Computed values

When Ta at the (11-23)[1-100] symmetric tilt grain boundary in hcp Ru (substituting for Ru, 1.21 solute atoms per nm²) is calculated with DFT (r2SCAN), the minimum Ta-Ru distance is 2.69 Å, the QTAIM (Bader) atomic charge of the Ta solute is 1.41 e and the dilation normal to the GB plane relative to the clean GB is 0.03 Å.